DFT results

formula & space group & system & method & remark & conduction-band effective mass [m_e] \\
\hline
C$_{10}$H$_{8}$Br$_{2}$Cl$_{2}$N$_{2}$Pd & P-1 & under 2 GPa pressure & vdW-DF-C09 & doubtful & 5.80 \\